When the TiCuAl2 (11-20) surface (#166) (5.6 Å thick) is calculated with DFT-r2SCAN, the work function is 3.91 eV.
When a (110)-oriented slab of Cs2LiFeCl6 (around 14 angstroms thick, outermost chlorine swapped out for fluorine) is calculated with DFT (LDA), the magnetic moment is 0.50 μB per atom.